{"formula": "Rh", "xc": "MACE-MPA-0 (machine-learned potential)", "aggregate compressional wave velocity VP [km/s]": 6.412, "polycrystalline shear wave velocity [km/s]": 3.515, "θD from elastic constants [K]": 482.4, "expt.": "longitudinal speed of sound = 6190 m/s, or 6.19 km/s, transverse speed of sound = 3470 m/s, or 3.47 km/s, Debye temperature = 500 K (fcc, calorimetric, low-temperature limit)"}
{"formula": "Pb₆S₅Se", "sg": "P3̄m1", "case": "(0001)-plane biaxial strain: +4.5%", "xc": "r2SCAN meta-GGA", "harmonic average of the effective mass of holes over crystal directions [m_0]": 0.177}